Computed values

| formula | symmetry | case | theory | result |
|---|---|---|---|---|
| HfTaNb2C4 | P-6m2 | - | PBE | a-axis length 3.742 Å; c lattice constant 8.955 Å; calculated density 9.070 g/cc; mean nearest-neighbour (NN) spacing 2.161 Å; d_min(Ta–first shell) 2.161 Å; distance from Ta to its farthest first-shell neighbor 2.212 Å |
| SiGeN2O | Cc | under uniaxial strain of -1% in the [100] direction | PBE | a-axis length 9.120 Å; lattice parameter b 5.698 Å; c lattice constant 5.035 Å; calculated density 3.675 g/cc; mean nearest-neighbour (NN) spacing 1.705 Å; d_min(Ge–first shell) 1.777 Å |